rev-vdW-DF2//r2SCAN+rVV10 predicts that the reaction Si-H* + BCl3 → Si-Cl* + BHCl2 (ligand's swap with surface hydrogen) on (2×1) dimer reconstruction of silicon (100) bearing one chemisorbed hydrogen atom on each dimer atom (1.18 nm² cell) (remark: not checked against measurements) has an adsorption energy E_ads of the reactant (negative = exothermic) of -0.29 eV, a reaction energy from separated reactants to separated products of -0.23 eV, an energy change on going from infinitely separated reactants to surface-bound products, before any desorb of -0.34 eV and a desorption energy of the gas-phase product of 0.11 eV.
rev-vdW-DF2//r2SCAN+rVV10 predicts that the etch step Br2(g) → Br (on 1 In and 1 Zn) + Br (on 1 O) (Br2 breaking its Br-Br bond) on clean amorphous InGaZnO4 surface (1.16 nm² cell) (remark: not checked against measurements; one patch of a glass that a learned potential made) has an adsorption energy E_ads before reaction (negative = exothermic) of -1.32 eV.